Simulation summary

| compound | space group | system | method | remark | result | measured |
|---|---|---|---|---|---|---|
| tetragonal Ag<sub>2</sub>MnPbSe<sub>4</sub> | I-42m | - | PET-OMat-S (machine-learned potential) | - | lowest zone-centre optic mode frequency (negative when imaginary) 33.70 cm⁻¹ | - |
| trigonal ordered Zn<sub>0.5</sub>Hg<sub>0.5</sub>Se | P3m1 | lattice fixed to that of CdHgSe<sub>2</sub> | SOGGA11 | - | lowest zone-centre optic mode frequency (negative when imaginary) -30.53 cm⁻¹ | - |
| monoclinic C<sub>3</sub>IN | P2<sub>1</sub>/m | 6 GPa | LDA+SOC | - | lowest zone-centre optic mode frequency (negative when imaginary) 64.39 cm⁻¹ | - |
| trigonal Y<sub>3</sub>ScC<sub>2</sub>Te<sub>2</sub> | P3m1 | - | rMS-RPBEl | doubtful: it includes the strain energy of another functional's geometry | formation energy from the elements -0.95 eV atom⁻¹ | - |
| orthorhombic PdAs<sub>2</sub> | Pnnm | - | PET-MAD-S 1.6 (machine-learned potential) | - | arithmetic mean of the Voigt and Reuss shear moduli 50.97 GPa; VRH Young's modulus 132.3 GPa; Poisson's ratio (Voigt–Reuss–Hill average) 0.298; v<sub>L</sub> (polycrystal) 4.862 km/s; polycrystalline transverse sound velocity 2.608 km/s; elastic-constant Debye temperature T<sub>D</sub> 325.4 K | - |
| HfHgSe2 | P3m1 | - | rSCAN | - | theoretical minimum vertical band gap 0.741 eV | - |
| hexagonal Ti<sub>2</sub>V<sub>3</sub>CN<sub>4</sub> | P-6m2 | - | PET-OMat-S (machine-learned potential) | without LO-TO splitting | highest optical phonon frequency at Γ 703 cm⁻¹ | - |
| PtNiSi | P42/mmc | - | LDA | - | electronic DOS in a window of about ±0.2 eV centered on the Fermi energy 0.339 states/eV per atom | - |
| triclinic RbCdSbBr3Cl3 | P1 | - | r2SCAN | - | relative permittivity ε<sub>r</sub> (electronic contribution, averaged over directions) 3.238; directionally averaged long-wavelength refractive index 1.800 | - |
| LaFBr2 | P63/mmc | -0.75% uniaxial strain along [11-20] | PBEsol+D3(BJ) | doubtful: it relaxed to a cell whose proportions differ from the given one's by over 8%; without LO-TO splitting | highest optical phonon frequency at Γ 358 cm⁻¹ | - |
| cubic NaNbF<sub>6</sub> | Fm-3m | - | PBEsol | without LO-TO splitting | highest optical phonon frequency at Γ 678 cm⁻¹ | - |
| tetragonal CaZrTiPt<sub>2</sub> | I-4m2 | - | SCAN+rVV10 | - | formation energy from the elements -1.03 eV atom⁻¹ | - |
| rhombohedral MgInAlO<sub>4</sub> | R3m | -1% axial strain in the [0001] direction | PBEsol on HSE06 bands + SOC | - | directionally averaged electron mobility at 300 K 219.0 cm2/V·s; electron mobility along the stress direction at 300 K 160.1 cm2/V·s; average electron mobility perpendicular to the stress at 300 K 248.4 cm2/V·s | - |
| tetragonal Ta<sub>2</sub>ZrC<sub>2</sub>Si | I4mm | - | r2SCAN+SOC | - | formation energy from the elements -0.42 eV atom⁻¹ | - |
| cubic Sr<sub>2</sub>RuInO<sub>6</sub> | Fm-3m | lattice fixed to that of Sr<sub>2</sub>RuAlO<sub>6</sub> | PBEsol | - | lowest zone-centre optic mode frequency (negative when imaginary) -226.6 cm⁻¹ | - |
| tetragonal In<sub>2</sub>MnSnS<sub>4</sub> | I-42m | - | r2SCAN | - | atomic volume 24.9 A^3/atom | - |
| monoclinic PbCdSn<sub>2</sub>Te<sub>4</sub> | P2/m | -1.6% axial strain in the [001] direction | BEEF-vdW | without LO-TO splitting | highest optical phonon frequency at Γ 109 cm⁻¹ | - |
| GaAl3P2As2 | Pmm2 | at 4.5 GPa | r2SCAN50 | - | theoretical minimum vertical band gap 4.099 eV | - |
| monoclinic Ag<sub>3</sub>InGa<sub>2</sub>O<sub>6</sub> | C2/m | - | r2SCAN | - | electron band mass 0.33 m₀ | - |
| tetragonal RuCuSn | P4/nmm | - | HSE06 | - | atomic volume 15.4 A^3/atom | - |
| KNaPb2Br6 | R3 | +0.8% uniaxial strain along [1-100] | PBEsol | - | theoretical electronic band gap 2.61 eV | - |
| tetragonal Ta2Zr2GeSi | P4mm, no. 99 | - | PET-OMat-S (machine-learned potential) | - | atomic volume 18.1 A^3/atom | - |
| cubic MgScCu<sub>2</sub> | Fm-3m | -2% equibiaxial strain in (111) | PBEsol | - | lowest zone-centre optic mode frequency (negative when imaginary) 92.91 cm⁻¹ | - |
| AlB2-type MnB<sub>2</sub> | - | +0.75% axial strain in the [1-100] direction | LDA | - | total magnetic moment per atom 0.00 μB per atom | unstrained MnB2 (AlB2 type, P6/mmm): saturation moment per atom = 0.0833 μB (bulk magnetic measurements) |
| hexagonal ZrMgSi | P-6m2 | - | PBEsol | - | formation energy from the elements -0.27 eV atom⁻¹ | - |
| YNi | Pm-3m | on the lattice of YPt | PBEsol | - | electronic DOS in a window of about ±0.2 eV centered on the Fermi energy 0.733 states/eV per atom; average electron speed at the Fermi level 5.807 10⁵ m/s; largest local magnetic moment (spin contribution) 0.000 μB; directionally averaged bare plasma frequency 5.732 eV; product of resistivity and electron mean free path, averaged over directions 8.873 10⁻¹⁶ Ω m² | - |
| hexagonal BaIn<sub>2</sub> | P6/mmm | - | r2SCAN | - | theoretical electronic band gap 0.00 eV | - |
| tetragonal ScPt<sub>2</sub>Cd | I-4m2 | - | r2SCAN | - | formation energy from the elements -0.90 eV atom⁻¹ | - |
| Al3NPAs | P3m1 | +1% biaxial strain in the (11-20) plane | HSE12 | - | theoretical minimum vertical band gap 0.359 eV; strain energy 2.665 meV per atom; average of the two in-plane principal stresses (tension taken as positive) 2.323 GPa | - |
| hexagonal LaPt | P6<sub>3</sub>/mmc | - | MACE-MPA-0 (machine-learned potential) | - | formation energy from the elements -1.13 eV atom⁻¹ | LaPt (Cmcm): formation enthalpy = -199 kJ/mol (298 K, high temperature calorimetry) |
| Al3GaO4 | C2 | - | LDA | doubtful | electron band mass 0.91 m₀ | - |
| NbRuIr2 | P4/mmm | - | PET-MAD-S 1.6 (machine-learned potential) | - | formation energy from the elements -0.55 eV atom⁻¹ | - |